Simulation summary

When Rb2LiSb (Cmcm) is calculated with DFT-r2SCAN, the density is 3.139 g/cm³, the mean distance to the nearest neighbour is 3.195 Å, the lattice constant a is 11.09 Å, the lattice constant b is 8.803 Å, the lattice constant c is 6.494 Å and the mean distance from Rb to its 15 nearest neighbours is 4.120 Å.
We ran DFT-r2SCAN on Y6Ni6AlGa2 (Immm) and found that its density is 6.312 g/cm³, its mean distance to the nearest neighbour is 2.642 Å, its lattice constant a is 5.349 Å, its lattice constant b is 8.267 Å, its lattice constant c is 12.52 Å and its mean distance from Ga to its 4 nearest neighbours is 2.536 Å.
We ran DFT-r2SCAN on AuCuMn<sub>2</sub>Zr<sub>12</sub> (Cmmm, #65) and found that its density is 7.512 g/cm³, its mean distance to the nearest neighbour is 2.866 Å, its lattice constant a is 6.607 Å, its lattice constant b is 14.96 Å, its lattice constant c is 6.551 Å and its mean distance from Au to its 14 nearest neighbours is 3.131 Å.
We ran DFT-r2SCAN on SnIrMn<sub>2</sub>Sc<sub>3</sub>Ge<sub>2</sub> (Amm2, #38) and found that its density is 7.132 g/cm³, its mean distance to the nearest neighbour is 2.672 Å, its lattice constant a is 4.161 Å, its lattice constant c is 6.595 Å, its mean distance from Ge to its 9 nearest neighbours is 2.777 Å and its mean distance from Sn to its 9 nearest neighbours is 2.771 Å.
When In<sub>4</sub>Sb<sub>3</sub>AsSn<sub>4</sub>S<sub>4</sub> (R3m, #160) is calculated with DFT-r2SCAN, the density is 5.193 g/cm³, the mean distance to the nearest neighbour is 2.679 Å, the lattice constant a is 9.527 Å, the lattice constant c is 18.34 Å, the mean distance from Sb to its 4 nearest neighbours is 2.884 Å and the mean distance from As to its 4 nearest neighbours is 2.754 Å.
We ran DFT-r2SCAN on Cd5HgSe6 (P31m) and found that its density is 5.888 g/cm³, its mean distance to the nearest neighbour is 2.659 Å, its lattice constant a is 7.531 Å, its lattice constant c is 7.099 Å, its mean distance from Cd to its 4 nearest neighbours is 2.659 Å and its mean distance from Hg to its 4 nearest neighbours is 2.682 Å.
We ran DFT-r2SCAN on VTiNb<sub>2</sub>S<sub>8</sub> (Cmmm, #65) and found that its density is 3.840 g/cm³, its mean distance to the nearest neighbour is 2.367 Å, its lattice constant a is 8.306 Å, its lattice constant b is 8.407 Å, its lattice constant c is 6.702 Å and its mean distance from S to its 3 nearest neighbours is 2.416 Å.
When ordered YCdAl<sub>0.5</sub>Ga<sub>0.5</sub> (Amm2, #38) is calculated with DFT-r2SCAN, the density is 6.110 g/cm³, the mean distance to the nearest neighbour is 2.863 Å, the mean distance from Al to its 3 nearest neighbours is 2.680 Å and the mean distance from Ga to its 3 nearest neighbours is 2.680 Å.
We ran DFT-r2SCAN on Mo<sub>3</sub>TaC<sub>4</sub> (Pm-3m, #221) and found that its density is 10.13 g/cm³, its mean distance to the nearest neighbour is 2.196 Å, its lattice constant a is 4.393 Å, its mean distance from Ta to its 6 nearest neighbours is 2.196 Å and its mean distance from Mo to its 6 nearest neighbours is 2.196 Å.
We ran DFT-r2SCAN on Cs3KNa2As2 (C2/m) and found that its density is 3.041 g/cm³, its mean distance to the nearest neighbour is 3.246 Å, its lattice constant a is 12.08 Å, its lattice constant b is 6.598 Å, its lattice constant c is 9.383 Å and its β of the conventional cell is 112.3 °.
When Cd2ZnTe3 (Cc) is calculated with DFT-HSE06, the density is 5.636 g/cm³, the mean distance to the nearest neighbour is 2.722 Å, the lattice constant a is 7.856 Å, the lattice constant b is 13.64 Å, the lattice constant c is 7.842 Å and the β of the conventional cell is 109.3 °.
When Cs<sub>2</sub>GeF<sub>2</sub>Br<sub>3</sub>Cl (Fmm2, #42) is calculated with DFT-HSE06, the density is 3.650 g/cm³, the mean distance to the nearest neighbour is 2.510 Å, the lattice constant a is 10.50 Å, the lattice constant b is 10.51 Å, the lattice constant c is 10.74 Å and the mean distance from Cl to its nearest neighbour is 2.297 Å.
We ran DFT-r2SCAN on TiV3Ru8Ni4 (I4/mmm) and found that its density is 10.16 g/cm³, its mean distance to the nearest neighbour is 2.572 Å, its lattice constant a is 7.525 Å, its lattice constant c is 7.182 Å, its mean distance from V to its 12 nearest neighbours is 2.612 Å and its mean distance from Ti to its 12 nearest neighbours is 2.647 Å.
When ZnLiRbTeS (C222<sub>1</sub>, #20) is calculated with DFT-HSE06, the density is 3.951 g/cm³, the mean distance to the nearest neighbour is 2.713 Å, the lattice constant a is 6.063 Å, the lattice constant b is 14.74 Å, the lattice constant c is 5.971 Å and the mean distance from Te to its 4 nearest neighbours is 2.736 Å.
We ran r2SCAN+rVV10 on Co3NiSe4S4 (C2/m) and found that its density is 5.721 g/cm³, its mean distance to the nearest neighbour is 2.268 Å, its lattice constant a is 9.868 Å, its lattice constant b is 6.756 Å, its lattice constant c is 7.611 Å and its β of the conventional cell is 129.0 °.
When ordered PbSnSTe<sub>0.5</sub>Se<sub>0.5</sub> (C2/m, #12) is calculated with DFT-r2SCAN (remark: doubtful: the cells may differ in a second way, such as a distortion that only some of them made, so their differences needn't come from the stated change), the density is 6.662 g/cm³, the mean distance to the nearest neighbour is 2.870 Å, the mean distance from Se to its 6 nearest neighbours is 3.080 Å and the mean distance from Te to its 6 nearest neighbours is 3.190 Å.